DFT results

Within GGA-PBEsol, Mg3ZnO4 (space group Pmm2) (-0.75% biaxial strain in the (010) plane) is found to have a lowest ω$_{opt}$(Γ) (< 0 if imaginary) of 89.53 cm-1, a mean clamped-ion dielectric constant of 3.387 and a long-wavelength index of refraction (isotropic average) of 1.840. GaAl2BN4 (space group Fmm2) was studied in PET-MAD-S 1.6 (machine-learned potential), where its ΔH$_{f}$ equals -1.12 eV per atom.